{"formula": "trigonal Ag1 As2 Cd1 La1", "sg": "P3m1, no. 156", "xc": "r2SCAN+rVV10", "frequency of the lowest-lying optic mode at the zone centre [cm-1]": 59, "highest optical phonon frequency for q → 0 including the nonanalytic term [cm-1]": 201}